DFT results

We ran PBEsol on HSE06 geometries on Cl on O's site next to Si on Zr's site in monoclinic ZrO2 (space group P21/c) (charge 0, spin 1/2, on the O site with 3 Zr at a mean 2.09 Å, about C1 symmetry, nucleus: Zr with 7 O at 2.05 to 2.32 Å, 5.65 Å from the atom with the most spin) (remark: hardly checked against measurements for such a metal; this charge is never the stable one; much of the isotropic part may be the PAW potential's error; the isotropic part is numerically unsure by about 3 MHz; the orbital term is left out, and may be large; the isotropic part lacks core polarization) and found that its ⁹¹Zr isotropic hyperfine coupling constant is -6.76 MHz. When Sc substituting for Hf adjacent to F substituting for O in ordered Hf0.5Zr0.5O2 (space group Pc) (polar orthorhombic phase, Hf and Zr in alternate (001) planes, charge -1, spin 1/2, on the O site with 2 Hf and 1 Zr at a mean 2.11 Å, about C1 symmetry, nucleus: Zr with 6 O at 2.08 to 2.27 Å and 1 F at 2.34 Å, with the most spin) is calculated with DD-PBE0 on HSE06 geometries (remark: hardly checked against measurements for such a metal; much of the isotropic part may be the PAW potential's error; the isotropic part is numerically unsure by about 3 MHz; the orbital term is left out, and may be large; the isotropic part lacks core polarization), the ⁹¹Zr isotropic hyperfine coupling constant is 69.1 MHz. When Zr substituting for Hf adjacent to Zr substituting for Hf in m-HfO2 (charge -1, spin 1/2, about C1 symmetry, nucleus: Zr with 7 O at 2.09 to 2.30 Å, part of the defect and with the most spin) is calculated with DD-PBE0 on HSE06 geometries (remark: hardly checked against measurements for such a metal; much of the isotropic part may be the PAW potential's error; the isotropic part is numerically unsure by about 3 MHz; the orbital term is left out, and may be large; the isotropic part lacks core polarization), the ⁹¹Zr isotropic hyperfine coupling constant is 61.3 MHz.